Simulation summary

* adsorbed AlCl on Mo(321): detailed balance with unit sticking on RPBE//rev-vdW-DF2 (remark: the same calculation in rev-vdW-DF2 missed its lab check on binding energies) desorption rate constant at 200 °C, log10(k/s⁻¹) -14.9, desorption rate constant at 300 °C, log10(k/s⁻¹) -9.5, desorption rate constant at 400 °C, log10(k/s⁻¹) -5.8